Calculated properties

Formula; Functional; Remark; Log10 of the forward rate constant in s⁻¹ (200 °C); Log10 of the forward rate constant in s⁻¹ (300 °C); Log10 of the forward rate constant in s⁻¹ (400 °C); Log10 of the backward rate constant in s⁻¹ (300 °C, per site at unit coverages); Log10 of the reaction probability per collision from the gas (300 °C)
CH3C(CH2)CH3(ads) → CH3C(CH2)CH2(ads) + H(ads) on the Ru(10-15) surface; harmonic transition-state theory on optB88-vdW//rev-vdW-DF2; the same calculation in rev-vdW-DF2 missed its lab check on barriers; 11.6; 11.8; 12.0; 6.4; 0.0